DFT results

| formula | symmetry | system | method | mean distance to the nearest neighbour [Å] | distance between the film's outermost nuclei [Å] | shortest distance between two atoms [Å] |
|---|---|---|---|---|---|---|
| PbSn2Se3(11-20) slab | P-3m1, #164 | thickness t = 8.5 Å | DFT-PBEsol | 2.775 | 6.405 | 2.750 |
| CsYHgSe3(110) slab | Cmcm, #63 | thickness t = 12.2 Å | DFT-r2SCAN | 2.821 | 11.99 | 2.471 |
| Ca2CuO3 | Immm | (001) surface, 6.0 Å film | DFT-PBEsol | 2.072 | 3.861 | 1.890 |
| NiCu2 | Immm | (100) surface, 3.7 Å film | DFT-PBEsol | 2.388 | 2.410 | 2.255 |